compound	space group	system	method	remark	result
H<sub>2</sub>Se precursor or reactant on an unpassivated α-Al<sub>2</sub>O<sub>3</sub>(0001) surface	-	coverage 0.73 per nm², reacted: split into SeH (on Al) and H (on O), 1 Se-H bond opened	HSE06-D3//r²SCAN+rVV10	not checked against measurements; other products may be lower	reaction energy for chemisorption from the gas, with reaction at the surface (negative = exothermic) -1.80 eV
gaseous Ru(acac)	-	name: (acetylacetonato)ruthenium	r²SCAN-D4//ωB97X-D3(BJ)	not checked against measurements; a ground state's spin is unsure	VIE 6.45 eV; AIE 6.38 eV; vertical first electron affinity 0.54 eV; electron affinity E(optimized neutral) − E(optimized anion) 0.81 eV
a-InGaZnO<sub>4</sub> (low density, 4.75 g/cc)	-	H atom (neighbours Ga at 1.63 Å (which has 3 O), Zn at 1.74 Å (3 O); nearest O at 2.71 and 2.77 Å) at an O vacancy holding one H (charge 0; as H on metal; the missing O was bonded to 2 Ga and 1 Zn; nearest metals Zn at 1.7 Å, Ga at 1.7 Å, Ga at 2.7 Å, Ga at 3.6 Å and In at 3.8 Å)	LAK on r²SCAN geometries	a learned potential made the glass; it may ionize in a larger cell; this form is never the stable one in HSE06	s-channel spin population in the atom's projector augmented-wave sphere 0.002 electrons
(110) TiSi surface	#62	outer planes as cut: Ti/Si/Si/Ti at depths of 0.0/0.4/0.7/1.1 Å, axes: 6.5 × 3.6 × 5.0 Å	RPBE//rev-vdW-DF2	not checked against measurements	surface energy 1.63 J m⁻²
clean (100)-oriented MgO surface	-	F atom (bonded to W; one of 2 alike) of intact adsorbed WF6, adsorbate coverage of 0.71 per nm²	r²SCAN on r²SCAN+rVV10 geometries	a bond of the surface opens	Bader charge on F in the ground state -0.56 e
self-trapped-hole peroxide center with net charge +2 in amorphous Ga-Zn mixed oxide ([Ga]:[Zn] = 1:1)	-	on atoms within a few Å of an O site at the top of the valence band, originally bonded to Zn at 1.91 Å, Zn at 1.99 Å, Zn at 2.02 Å, Zn at 2.05 Å, Fermi level at the conduction band minimum, against the perfect film	HISS	a learned potential made the glass; not checked against measurements, and a related check on crystals missed; one site in one model	charged-state formation energy (q = +2) 5.80 eV
gas-phase dissociative electron attachment e⁻ + pyrrolidine → NC4H8 + H⁻	-	-	B2GP-PLYP-D3(BJ)//ωB97X-D3(BJ)	not checked against measurements	thermodynamic threshold energy at 0 K 3.26 eV
an O vacancy holding one H in amorphous In-Ga-Zn oxide (In:Ga:Zn = 3:1:2)	-	mean over sites	DD-PBE0	a learned potential made the glass; not checked against measurements; leaves out sites that trap nothing, so probably too deep for the whole film; some of its traps are shallow in r2SCAN, and may ionise in a larger cell	(+1/−1) CTL below the CBM -0.64 eV; energy separation E<sub>C</sub> − E<sub>T</sub> for the +1/-1 transition, each charge state having made any downhill hop -0.83 eV